First-principles data

Within r2SCAN+rVV10, Ta3Se2S4 [C2/m] is found to have a G-modulus of 31 GPa and an E of 77 GPa.
Within r2SCAN, rhombohedral scandium titanium nitride (Sc3Ti5N8) [R-3m] is found to have a G-modulus of 193 GPa and an E of 466 GPa.
Ga2Al2SnSb2Se [Fmm2] was studied in r2SCAN+rVV10, where its G-modulus equals 30 GPa and its E equals 76 GPa.
Within r2SCAN+rVV10, rhombohedral intermetallic Li8Pb3 [R-3m] is found to have a G-modulus of 23 GPa and an E of 54 GPa.
orthorhombic strontium copper germanide (Sr3Cu4Ge4) [Immm] was studied in r2SCAN, where its G-modulus equals 37 GPa and its E equals 94 GPa.
orthorhombic scandium platinum germanide (Sc4PtGe3) [Pmm2] was studied in r2SCAN, where its G-modulus equals 50 GPa and its E equals 129 GPa.
Within r2SCAN, Ti4CN3 [Cmmm] is found to have a G-modulus of 207 GPa and an E of 500 GPa.
orthorhombic KGeON [Pca2_1] was studied in r2SCAN, where its G-modulus equals 38 GPa and its E equals 100 GPa.